Simulation summary

At the r²SCAN level, SnAs4O12 (Pbcn) shows a volume of 16.2 Å³ per atom. According to r²SCAN+rVV10, Cs5AgTi6Se27 (P31c) has a density of 4.75 g/cm^3, a ΔE vs. competing phases of -14 meV/atom and a crystal binding energy relative to isolated atoms of 3.79 eV atom⁻¹. At the r²SCAN+rVV10 level, Sn3Se3S (P21/m) shows an E_f of -0.45 eV atom⁻¹. According to r²SCAN, PdCu4 (P42/m) has a net spin moment of 0.00 μ_B/atom.